Computed values

| Formula | Case | Functional | Remark | Standard deviation of the whole ESR pattern from In, Ga and H hyperfine splittings [mT] | Standard deviation of the whole ESR pattern from In, Ga and H hyperfine splittings (without the nucleus that adds most) [mT] | Participation ratio of the spin (as a share of a cell of about 170 atoms) |
|---|---|---|---|---|---|---|
| amorphous InGaZnO4 of low density (4.75 g/cm³) | O vacancy (charge +1; the missing O was bonded to 1 In and 1 Ga; nearest metals Ga at 1.9 Å, In at 1.9 Å, In at 3.2 Å, Zn at 3.5 Å and Zn at 3.9 Å) | HSE06 on r²SCAN geometries | not checked against measurements; a learned potential made the glass; this form is never the stable one in HSE06 | 173.8 | 39.5 | 0.042 |